Crystal, Space group, Theory, Result
Ag4Zn2Al3, "C2/m, #12", DFT (r2SCAN), mean atomic volume 16.2 Å3/atom
Fe2Rh3Pd, P4/mmm, DFT (r2SCAN), site-projected magnetic moment of Fe 3.41 Bohr magnetons; site-projected magnetic moment of Pd 0.36 Bohr magnetons
LaSc2Cu9, "P6_3/mmc, #194", DFT (r2SCAN), 3d-projected electron count per Cu site in the occupied bands 9.7; DOS-weighted average of E − E_F over occupied Cu 3d states -3.22 eV
VNiPd4, "C2/m, #12", DFT (r2SCAN), net magnetic moment μ 0.17 Bohr magnetons per atom
Ta2NbRu3, "P4/mmm, #123", DFT (r2SCAN), wavelength of the dip in reflectivity 520 nm; reflectance at the dip minimum 52 %
Ni7(PO4)6, "C2/m, #12", r2SCAN+U, E_f -1.86 eV per atom
Rb2NaGaO3, "C2/m, #12", DFT (r2SCAN), zz component of the Na electric-field-gradient tensor in its principal axis system -1.01 ×10²¹ V/m²; asymmetry parameter of the electric field gradient at Na 0.91; magnitude of C_Q(Na) 2.54 MHz; max. NQR freq. (Na) 1.43 MHz; zz component of the Ga electric-field-gradient tensor in its principal axis system 8.66 ×10²¹ V/m²; asymmetry parameter of the electric field gradient at Ga 0.27
LaMgPdSi2, "I-4m2, #119", DFT (r2SCAN), Si–Si nearest-neighbor distance 2.38 angstrom; Mg–Si nearest-neighbor distance 2.60 angstrom; Pd–Si nearest-neighbor distance 2.60 angstrom; La–Si nearest-neighbor distance 3.21 angstrom
Pt5AlP, P4/mmm, hybrid DFT (HSE06), calculated band gap E_g 0.00 eV
Y2MgAu3, "P-3m1, #164", DFT (r2SCAN), Y 4d projected DOS at the Fermi level (states/eV per Y atom) 0.80; Au 5d projected DOS at the Fermi level (states/eV per Au atom) 0.072
MnGa2AlSe6, "C2/c, #15", DFT (r2SCAN), zz component of the Mn electric-field-gradient tensor in its principal axis system -0.33 ×10²¹ V/m²; asymmetry parameter of the electric field gradient at Mn 0.43; magnitude of C_Q(Mn) 2.63 MHz; max. NQR freq. (Mn) 0.763 MHz; zz component of the Ga electric-field-gradient tensor in its principal axis system -2.51 ×10²¹ V/m²; asymmetry parameter of the electric field gradient at Ga 0.95
Sr2CuAu, "P2_1/m, #11", DFT (r2SCAN), ε′(633 nm) -3.3; imaginary relative permittivity (2nk) at 633 nm 12